According to DFT-r2SCAN, Ba2ZnAl2 [Immm] (remark: doubtful: it includes the strain energy of another functional's geometry) has an E_form of -0.19 eV atom⁻¹. According to DFT-r2SCAN, V3MoGe8 [Immm] has an E_form of -0.09 eV atom⁻¹. At the r2SCAN+SOC level, Ga3NAsSb [Cm] (remark: doubtful: it includes the strain energy of another functional's geometry) shows an E_form of -0.19 eV atom⁻¹. According to MS1, Ir2Co2PbGeO12 [P31m] (remark: doubtful: it includes the strain energy of another functional's geometry) has an E_form of -0.97 eV atom⁻¹. According to SevenNet-0 (machine-learned potential), Mn6Co5Ni [Immm] has an E_form of -0.01 eV atom⁻¹. At the SevenNet-l3i5 (machine-learned potential) level, Ni2In3Sn [Pn-3m] shows an E_form of -0.17 eV atom⁻¹. According to DFT (LDA), Mg2Y2AgAu3 [I4mm] (remark: doubtful: it includes the strain energy of another functional's geometry) has an E_form of -0.64 eV atom⁻¹. At the SevenNet-l3i5 (machine-learned potential) level, AlGeO3 [P-31m] shows an E_form of -2.26 eV atom⁻¹. At the DFT-r2SCAN level, La3Y3P2S4 [Cm] shows an E_form of -2.23 eV atom⁻¹. At the DFT-r2SCAN level, Zr8Si [I4/mmm] shows an E_form of -0.15 eV atom⁻¹. According to DFT (LDA), Ta10CoIr [C2/m] (remark: doubtful: it includes the strain energy of another functional's geometry) has an E_form of -0.12 eV atom⁻¹. According to DFT (LDA), Zr3CoSi2 [Pnma] (remark: doubtful: it includes the strain energy of another functional's geometry) has an E_form of -0.80 eV atom⁻¹. According to DFT-PBEsol, Rb2KNaCu2As2 [Pm] has an E_form of -0.28 eV atom⁻¹. At the DFT-HSE06 level, La4N2O [R-3m] (remark: doubtful: it includes the strain energy of another functional's geometry) shows an E_form of -1.64 eV atom⁻¹. At the WC level, La2Ni3Pd2Au2 [Fmm2] (remark: doubtful: it includes the strain energy of another functional's geometry) shows an E_form of -0.50 eV atom⁻¹. At the optB88-vdW level, Ti2CoNi [Amm2] (remark: doubtful: it includes the strain energy of another functional's geometry) shows an E_form of -0.42 eV atom⁻¹.